{"compound": "orthorhombic Sr₂ScAlS₅", "space_group": "Cmc2₁", "method": "DFT-r2SCAN", "largest linear electro-optic coefficient [pm/V]": 1.39, "largest EO figure of merit n³r [pm/V]": 15.5, "maximum electro-optic figure of merit n³r/ε (ε along the field) [pm/V]": 1.21}
{"compound": "rhombohedral Sc₂Ga₂Te", "space_group": "R3̄m", "method": "DFT-r2SCAN", "ħω_p,a [eV]": 2.4, "ħω_p,c [eV]": 2.4}